Q: What does HSE06+D3(BJ) give for a neutral vacancy on the Ag sublattice in RhAg₂Cl₆ in R3̄, No. 148 (36-atom supercell, referenced to the pure elements) (remark: doubtful: it includes the strain energy of another functional's geometry)?
A: The formation enthalpy is 1.54 eV.